{"compound": "molybdenum tin sulfide (MoSn2S6)", "space_group": "R-3, no. 148", "system": "freestanding sheet, 2-layer stack", "method": "rev-vdW-DF2", "remark": "doubtful: the cells may differ in a second way, such as a distortion that only some of them made, so their differences needn't come from the stated change", "work function Φ [eV]": 6.04}
{"compound": "VScNO", "space_group": "R3m, no. 160", "system": "(11-20)-oriented surface, 7.5 Å thick film", "method": "GGA-PBEsol", "remark": "doubtful", "work function Φ [eV]": 2.99}
{"compound": "titanium nickel silicide (TiNiSi4)", "space_group": "R-3m, no. 166", "system": "(11-20)-oriented surface, 7.3 Å thick film", "method": "GGA-PBEsol", "work function Φ [eV]": 4.58}
{"compound": "TaGe2", "system": "(0001) film, about 9 Å thick, with Al for the outermost Ge", "method": "DFT-LDA", "work function Φ [eV]": 4.39}